Formula; Symmetry; Case; Theory; Remark; Result
IrSi; Pnma; Pd migration by the vacancy mechanism, on Si's site, paired with a vacancy of Si, axes b < a < c; RPBE on r2SCAN geometries; "the same calculation in r2SCAN missed its lab check; an upper bound"; activation energy of diffusion at a fixed vacancy concentration 0.27 eV
2nd TS for In-N cleavage with HF2⁻(aq) as the etching species and the InF2(H2O)-NHIn(OH)2(H2O) cluster standing in for InN; -; "3 further explicit waters, etchant at 1 mol/L, a path on which the metal first binds the new group; at this point: In-N breaks and H transfer"; B3LYP-D4/C-PCM; -; "In-N distance (bond to the leaving group) 2.938 Å; magnitude of the imaginary frequency 152 cm-1"
(OH + H)/Si0.5Ge0.5(100) (Si–OH and Ge–H on each dimer, alternate sides of the row); -; "O atom (in O3Ru; bonded to Ru, and to Si of the surface) of reacted RuO4 (split into O2Ru (on Ge and Si), O (on Si) and O (on Ge and Si)), coverage 0.82 per nm²"; r2SCAN ΔSCF on r2SCAN+rVV10 geometries; "its lab check passed, but had no case like this; one random arrangement of the alloy; other products may be lower; less sure, as electrons probably drifted into a level that the hole pulls down"; core-level O 1s binding energy (from the vacuum level of the adsorbate-free surface, calibrated to one measured line) 534.90 eV
cyclo[CH(SiH)CHCHCHCH]* -> (Cp)* + SiH* on Si-terminated Mo5Si3(110); -; -; RPBE//rev-vdW-DF2; -; activation barrier from the adsorbed reactant 1.09 eV
second intermediate in the aqueous cleavage of the Mo-O bond of MoO2(OH)-OMoO2OH (a cluster model of MoO3) by oxalic acid; -; "3 further explicit waters, etchant at 1 mol/L, a path on which the metal first binds the new group; at this point: with the bond whole and a new group other than water on the metal"; ωB97M-V/SMD//B3LYP-D4; -; "Mo-O Wiberg bond order (bond to the leaving group) 0.70; intrinsic atomic orbital charge on the central Mo 1.87 e; intrinsic atomic orbital charge on the leaving O -0.75 e"
wurtzite ZnO alloyed with Ca at 8.33% of the cation sites; -; (0001) film at 0% biaxial strain, one quasi-random Zn44Ca4O48 cell, uniform polarization reversal through the layered hexagonal structure; r2SCAN+rVV10; "this method missed its lab check; real films switch at far lower fields"; "intrinsic coercive field from the path's steepest slope (forward) 26.1 MV/cm; intrinsic coercive field from the path's steepest slope (backward) 26.1 MV/cm"
(001)-oriented polar orthorhombic Hf0.5Zr0.5O2 film (space group Pca2_1) between two short-circuited RuAl(110) electrodes; -; 8 cation planes thick, ordered alloy, CsCl-type RuAl strained to fit the film, abrupt single-domain model, polarization counted from cubic fluorite, with 1/2 H added for each outermost cation at its top interface, polarized toward the top interface; TASK on r2SCAN+rVV10 geometries; not checked against measurements; out-of-plane electric field in the film (negative if it opposes the polarization) 1.5 MV/cm
a-InGaZnO4; -; "O atom (bonded to 1 Ga and 2 Zn; to 1 In, 1 Ga and 2 Zn without the defect; 3.21 Å from the defect) at interstitial H (charge -1; as a hydroxyl; nearest metals Ga at 2.6 Å, Ga at 2.7 Å, In at 2.9 Å, Ga at 3.0 Å and Ga at 3.4 Å)"; HSE06 on r2SCAN geometries; "such values missed their lab check; a learned potential made the glass; metals trap two of the electrons, and in HSE06 such forms are almost never as stable as charge +1; includes a lasting rearrangement of the glass"; quadrupole coupling C_Q of ¹⁷O -4.75 MHz
(100)-oriented MgO with a clean surface; -; ligand transfer O* + COF2 → O-COF* + F*, which hands F to a top Mg atom (originally bonded to 5 O), 1.41 nm² cell; ωB97M-V//r2SCAN+rVV10; "not checked against measurements; a lower path may exist; the saddle may be that of another motion"; "activation barrier (from the adsorbed state) 0.66 eV; transition-state energy (relative to the separated reactants) -0.74 eV; reverse barrier 0.01 eV"
reaction Ir(CH2CHCHCH2)(Cp)* + H* → Ir(CH2CHCHCH2)* + CpH* on Ir(100); -; -; r2SCAN+rVV10//rev-vdW-DF2; "the same calculation in rev-vdW-DF2 missed its lab check; the path may rise further; only an estimate, as no saddle converged"; activation barrier from the separately adsorbed reactants 0.80 eV
β-Si3N4(0001) with 6.0 F and 6.0 NH per nm²; -; "C atom (in C4H10Al; bonded to 2 H, C and Al; one of 2 alike) of reacted AlEt3 (split into C4H10AlF (with F from the slab, on F) and C2H5 (on Si)), coverage 0.67 per nm²"; PBEsol ΔSCF on r2SCAN+rVV10 geometries; "not checked against measurements; other products may be lower"; core-level C 1s binding-energy shift (relative to C bonded to 2 H, C and Al in gaseous AlEt3) -0.80 eV
wurtzite aluminium nitride; P63mc; pair made of a sulfur atom occupying a nitrogen lattice site and a beryllium atom occupying an aluminum lattice site, charge +1, spin 1/2, about Cs symmetry, nucleus: Be with 2 N at 1.63 Å and 1 S at 2.04 Å, part of the defect, 2.5 Å from the atom with the most spin; HSE06; -; "principal ⁹Be hyperfine value (smallest in size) 0.41 MHz; principal ⁹Be hyperfine value (middle in size) 2.39 MHz; principal ⁹Be hyperfine value (largest in size) 2.43 MHz"
reaction WO2Cl2(g) + 2/3 NH3(g) → W(s) + 1/3 N2(g) + O2(g) + 2 HCl(g); -; -; rev-vdW-DF2; this method missed its lab check, putting depositions too far uphill; "electronic reaction energy 6.20 eV; reaction free energy with each gas at 1 bar (200 °C) 4.98 eV; reaction free energy with each gas at 1 bar (300 °C) 4.77 eV; reaction free energy with each gas at 1 bar (400 °C) 4.56 eV"
the reaction H2* → 2 H* on Ru(0001) precovered with 2.5 (MeCp) per nm²; -; 1.59 nm² cell; rev-vdW-DF2; this method missed its lab check on clean surfaces' barriers; "reverse activation barrier from the separately adsorbed products 0.84 eV; energy of the transition state relative to the gas-phase reactant -0.36 eV"
reaction AlH3(N(CH3)3)* → AlH3* + N(CH3)3* on Al-terminated θ-CuAl2(001) precovered with 6.2 I per nm²; -; 1.46 nm² cell; optB88-vdW//rev-vdW-DF2; "the same calculation in rev-vdW-DF2 missed its lab check on clean surfaces' barriers; the layer rearranges into a higher form than its reference, and a lower one may exist; the surface itself rearranges; no saddle, and the path may rise further"; energy of the proposed path's top above the adsorbed reactant 0.95 eV
alpha-aluminum(III) oxide; -; sodium atom occupying an aluminum lattice site, charge +1, spin 3/2, about C3 symmetry, nucleus: O with 3 Al at 1.86 to 1.96 Å and 1 Na at 2.12 Å, with the most spin, mean of 3 alike; PBEsol on HSE06 geometries; the ground state is unsure; "isotropic ¹⁷O hyperfine coupling a -9.08 MHz; axial ¹⁷O hyperfine coupling b (A∥ = a + 2b) -25.4 MHz; quadrupole coupling eQVzz/h of ¹⁷O -6.94 MHz; net spin on the atom (in its Voronoi cell) 0.478 electrons"